Calculated properties

* BaPdTe2 (I-4m2): PBEsol volume 30 Å³ per atom
* Sr₃Ba₃Te₂Se₄ (C2): optB88-vdW volume 36 Å³ per atom
* ordered Zn₀.₅Mg₀.₅S (P4/mmm): PBEsol+SOC volume 17 Å³ per atom
* PbSn₂Si (P3m1): PET-MAD-S 1.6 (machine-learned potential) volume 33 Å³ per atom
* RbCsTe (P4/nmm): PBEsol volume 53 Å³ per atom
* CaCsAs (P4/nmm): SevenNet-l3i5 (machine-learned potential) volume 39 Å³ per atom
* PtWZr₆ (I4/mmm), under an applied pressure of 1.5 GPa: HSE06 volume 20 Å³ per atom
* AuCs₂I (P4/mmm): LDA volume 36 Å³ per atom